Computed values

Task: estimate the r2SCAN+rVV10 result for the reaction Al* + F* + Htfac(g) → Al(tfac)* + HF(g) (tfac = trifluoroacetylacetonate) at the added Al atom (originally bonded to 5 F) on α-AlF₃(011̄2) with a single AlF₃ ad-unit (1.92 nm² slab cell) (remark: not checked against measurements; a state may be metastable).
Answer: reaction energy of the ligand's uptake -0.55 eV

Q: What does HSE06-D3(BJ)//r2SCAN+rVV10 give for the reaction Zr(CF3COO)2* + F* + CF3COOH(g) → Zr(CF3COO)3* + HF(g) at a top Zr atom (originally bonded to 6 F; already out on the surface, 6.4 Å from its lattice site) on fluorinated monoclinic ZrO2(-111), with 18.0 F per nm² (in a rebuilt form of the surface, 1.33 nm² cell) (remark: not checked against measurements; includes a rearrangement of the surface; the surface has many rebuilt forms, and lower ones may exist; the surface is metastable, as it has a lower form)?
A: The reaction energy of the ligand's uptake is -0.34 eV.

Task: estimate the RPBE//r2SCAN+rVV10 result for the reaction ZrH* + F* + H2(g) → ZrH2* + HF(g) at a top Zr atom (originally bonded to 6 F) on β-ZrF4(-111) (1.80 nm² cell) (remark: not checked against measurements).
Answer: reaction energy of the ligand's uptake 1.67 eV

Q: What does r2SCAN+rVV10 give for the reaction Sc(N2H4)* + N2H4(g) → Sc(N2H4)2* at a top Sc atom (originally bonded to 5 F) on ScF3(100) at its fivefold site (1.62 nm² cell) (remark: not checked against measurements; a state may be metastable; includes a rearrangement of the surface)?
A: The reaction energy of the ligand's uptake is -1.20 eV.

Task: estimate the r2SCAN+rVV10 result for the reaction Sn(tfac)3* + F* + Htfac(g) → Sn(tfac)4* + HF(g) (tfac = trifluoroacetylacetonate) at a top Sn atom (originally bonded to 6 F) on SnF₄ surface with (001) orientation (1.65 nm² slab cell) (remark: not checked against measurements; a state is an ion pair, not a neutral adsorbed molecule; a state may be metastable; crowded by its periodic images).
Answer: reaction energy of the ligand's uptake 0.15 eV

Q: What does r2SCAN+rVV10 give for the reaction Zr(tfac)* + F* + Htfac(g) → Zr(tfac)2* + HF(g) (tfac = trifluoroacetylacetonate) at the added Zr atom (originally bonded to 6 F) on β-ZrF₄(100) with one extra ZrF₄ unit (1.54 nm² slab cell) (remark: not checked against measurements)?
A: The reaction energy of the ligand's uptake is -0.44 eV.

Q: What does ωB97M-V//r2SCAN+rVV10 give for the reaction La* + dmpe(g) → La(dmpe)* (dmpe = 1,2-bis(dimethylphosphino)ethane) at a top La atom (originally bonded to 8 Cl) on LaCl₃ surface with (101̄0) orientation (1.96 nm² slab cell) (remark: not checked against measurements)?
A: The reaction energy of the ligand's uptake is -2.28 eV.

Q: What does RPBE//r2SCAN+rVV10 give for the reaction GaBr2* + F* + SiBr4(g) → GaBr3* + SiFBr3(g) at a top Ga atom (originally bonded to 6 F) on GaF₃(011̄2) surface at a six-coordinate site (2.01 nm² slab cell) (remark: not checked against measurements; a state may be metastable)?
A: The reaction energy of the ligand's uptake is 0.17 eV.

Task: estimate the rev-vdW-DF2//r2SCAN+rVV10 result for the reaction Mg(OiPr)* + F* + iPrOH(g) → Mg(OiPr)2* + HF(g) at a top Mg atom (originally bonded to 5 F) on MgF₂ surface with (110) orientation (1.58 nm² slab cell) (remark: not checked against measurements; a state may be metastable).
Answer: reaction energy of the ligand's uptake 1.22 eV

Q: What does ωB97M-V//r2SCAN+rVV10 give for the reaction Y(CH3COO)* + CH3COOH(g) → Y(CH3COO)2* + H* (on O) at a top Y atom (originally bonded to 5 O) on bare bixbyite Y₂O₃(111) surface (1.94 nm² slab cell) (remark: not checked against measurements; a state may be metastable)?
A: The reaction energy of the ligand's uptake is -2.10 eV.